crystal; space group; case; functional; remark; ω_max(Γ) [cm-1]
C7H8O2Te; P-1, #2; at p = 4 GPa; r²SCAN+D3(BJ); without LO-TO splitting; 3250